DFT results

a-HfO2-coated WSe2 monolayer, Se atom (bonded to 3 W at 2.49 to 2.51 Å; 3.5 Å from the defect's centre; 1.4 Å into the monolayer WSe2 from the other interface) at a Se vacancy (charge -2; 1.6 Å into the monolayer WSe2 from the interface) in a stack / HSE06 on HSE06+D3(BJ) geometries (remark: one small model of the interface) / intrinsic-atomic-orbital (IAO) charge of Se (ground state) -0.19 e